ScVC2 [R-3m] by r2SCAN => calculated band gap 0.00 eV
Ba3PtZrSe2S4 [#9] by HSE06 => calculated band gap 2.36 eV
Sr2MgH2S2 [I4/mmm] by HSE06 => calculated band gap 3.72 eV
Fe2Pt6Be [Fm-3m] by r2SCAN => calculated band gap 0.00 eV
Ba2TaSbO6 [#146] by HSE06 => calculated band gap 3.45 eV
BaY2Te4 [#62] by HSEsol => calculated band gap 1.28 eV
Bi3Al5O12 [#230] by HSE06 => calculated band gap 4.38 eV
Sr8CuIn14PSe16S16 [#6] by HSEsol => calculated band gap 1.82 eV